DFT results

Compound, Space group, System, Method, Remark, Result
cubic Cd3Bi2, Pn-3m, on the lattice of Cd3Sb2, DFT (PBEsol), -, average nearest-neighbor distance 2.902 Å; average of the 6 shortest interatomic distances from the Bi site 2.902 Å
Ni4PtSi3, R3, on the lattice of Ni4GeSi3, DFT (PBE), -, average nearest-neighbor distance 2.308 Å; average of the 7 shortest interatomic distances from the Pt site 2.562 Å
orthorhombic BaCd2S3, Cmmm, on the lattice of SrCd2S3, DFT (PBEsol), -, average nearest-neighbor distance 2.582 Å; average of the 8 shortest interatomic distances from the Ba site 3.202 Å
tetragonal RhCuCd4, I422, on the lattice of RhAuCd4, DFT (PBEsol), -, average nearest-neighbor distance 2.701 Å; average of the 10 shortest interatomic distances from the Cu site 2.721 Å
HfZrS4, -, "nanosheet, +3% uniaxial strain in its plane, at right angles to a shortest lattice vector, other dimensions held", DFT (PBE), -, average nearest-neighbor distance 2.569 Å; vertical height h between the lowest and highest atoms 2.845 Å; shortest bond length from Zr to its first coordination sphere 2.576 Å; maximum first-shell Zr–neighbour separation r_max 2.606 Å
cubic cesium lead bromide, -, +5.4% shear strain between [110] and [001], DFT (PBEsol), -, average nearest-neighbor distance 3.161 Å; shortest bond length from Pb to its first coordination sphere 2.934 Å; maximum first-shell Pb–neighbour separation r_max 2.934 Å
tetragonal Fe3MnPtNi, P4mm, "-2.25% biaxial strain in the (001) plane, other dimensions held", DFT (PBEsol), doubtful, average nearest-neighbor distance 2.447 Å; shortest bond length from Ni to its first coordination sphere 2.452 Å; maximum first-shell Ni–neighbour separation r_max 2.502 Å
GeZnTe2, I4/mcm, on the lattice of SnZnTe2, DFT (PBEsol), -, average nearest-neighbor distance 2.907 Å; average of the 4 shortest interatomic distances from the Ge site 2.780 Å
HfSnS3O, Cm, "+3.6% uniaxial strain along [010], other dimensions held", r2SCAN meta-GGA, -, average nearest-neighbor distance 2.245 Å; shortest bond length from Hf to its first coordination sphere 1.922 Å; maximum first-shell Hf–neighbour separation r_max 2.218 Å
orthorhombic Hf3ZrO8, Amm2, +2.25% shear strain between [010] and [100], DFT (PBE), -, average nearest-neighbor distance 2.066 Å; shortest bond length from O to its first coordination sphere 2.061 Å; maximum first-shell O–neighbour separation r_max 2.079 Å
ScTaO4, Cmc21, "+3% uniaxial strain along [010], other dimensions held", r2SCAN meta-GGA, -, average nearest-neighbor distance 1.962 Å; shortest bond length from Sc to its first coordination sphere 2.080 Å; maximum first-shell Sc–neighbour separation r_max 2.554 Å
cubic Ag4Br3Cl, Pm-3m, on the lattice of Na4Br3Cl, DFT (PBE), -, average nearest-neighbor distance 2.983 Å; average of the 6 shortest interatomic distances from the Ag site 2.983 Å
trigonal Al3SbAs2, P3m1, -, DFT (PBEsol), doubtful, average nearest-neighbor distance 2.493 Å; lattice parameter c 10.14 Å
MnFeGe, P63/mmc, "+1% biaxial strain in the (0001) plane, other dimensions held", DFT (PBEsol), -, average nearest-neighbor distance 2.397 Å; shortest bond length from Fe to its first coordination sphere 2.357 Å; maximum first-shell Fe–neighbour separation r_max 2.663 Å
Hg3Cd, P63/mmc, -, DFT (PBE), doubtful, average nearest-neighbor distance 3.275 Å; cell parameter a 6.592 Å; average of the 12 shortest interatomic distances from the Hg site 3.314 Å
orthorhombic distrontium silicide, -, "+1.5% biaxial strain in the (010) plane, other dimensions held", DFT (PBE), -, average nearest-neighbor distance 3.250 Å; shortest bond length from Si to its first coordination sphere 3.227 Å; maximum first-shell Si–neighbour separation r_max 3.882 Å